Calculated properties

diamond cubic Si [Fd-3m], Ge on Si's site next to Zn on Si's site, net spin 2 μB at charge 0 and 1 μB at charge -1
functional: DD-r²SCAN
remark: the spin is unsure; from an extrapolated curve; such values missed their lab check
relaxation energy in charge state 0, from the equilibrium geometry of charge state -1: 0.10 eV
S (q = 0, from the q = -1 geometry): 4.4

4H-SiC [P63mc], Cu on Si's site, on the hexagonal site of Si, net spin 2 μB at charge +1 and 3 μB at charge 0
functional: r2SCAN meta-GGA
remark: the spin is unsure; one charge would lose its carrier to a band; from an extrapolated curve; such values missed their lab check
relaxation energy in charge state +1, from the equilibrium geometry of charge state 0: 0.13 eV
S (q = +1, from the q = 0 geometry): 1.6

rutile SnO$_2$, Sn-site vacancy, spin magnetic moments of 0 and 1 μB in charge states 0 and -1, respectively, metastable in charge state 0
functional: HISS
remark: the same atoms are lower as another defect; a lower electronic state was found; from an extrapolated curve; such values missed their lab check
relaxation energy in charge state -1, from the equilibrium geometry of charge state 0: 4.95 eV

cubic diamond (C), Mn at a substitutional site, spin state with total moment 2 μB for defect charge +1 and 1 μB for defect charge 0
functional: DD-r²SCAN
remark: such values missed their lab check
relaxation energy in charge state +1, from the equilibrium geometry of charge state 0: 0.06 eV
S (q = +1, from the q = 0 geometry): 0.53
effective vibrational quantum ħΩ at charge +1 along the generalized coordinate Q between charge states +1 and 0: 111 meV
relaxation energy in charge state 0, from the equilibrium geometry of charge state +1: 0.06 eV
S (q = 0, from the q = +1 geometry): 0.53
effective vibrational quantum ħΩ at charge 0 along the generalized coordinate Q between charge states +1 and 0: 113 meV

bixbyite In$_2$O$_3$, C incorporated on the O sublattice, spin state with total moment 1 μB for defect charge +3 and 0 μB for defect charge +2
functional: HISS
remark: it has rearranged away from the named sites; a lower state was found; one charge is never the lowest (negative U); such values missed their lab check
relaxation energy in charge state +3, from the equilibrium geometry of charge state +2: 1.10 eV
S (q = +3, from the q = +2 geometry): 59
effective vibrational quantum ħΩ at charge +3 along the generalized coordinate Q between charge states +3 and +2: 16 meV
relaxation energy in charge state +2, from the equilibrium geometry of charge state +3: 1.14 eV
S (q = +2, from the q = +3 geometry): 53
effective vibrational quantum ħΩ at charge +2 along the generalized coordinate Q between charge states +3 and +2: 18 meV

ordered Hf$_{0.5}$Zr$_{0.5}$O$_2$ [Pc], N incorporated on the O sublattice, O site, 2 Hf + 2 Zr neighbours at a mean 2.19 Å, net moment 1 μB at charge +6 and 0 μB at charge +5
functional: HISS
remark: it has rearranged away from the named sites; one charge is never the lowest (negative U); an unsure charge correction; a lower structure may be missing; from an extrapolated curve; such values missed their lab check
relaxation energy in charge state +5, from the equilibrium geometry of charge state +6: 1.46 eV
S (q = +5, from the q = +6 geometry): 45

wurtzite GaN [P63mc], interstitial F next to interstitial H, net spin 1 μB at charge +1 and 0 μB at charge 0, in a metastable form at charge 0
functional: r2SCAN meta-GGA
remark: the same atoms are lower as another defect; one charge would lose its carrier to a band; from an extrapolated curve; such values missed their lab check
relaxation energy in charge state +1, from the equilibrium geometry of charge state 0: 1.30 eV
S (q = +1, from the q = 0 geometry): 34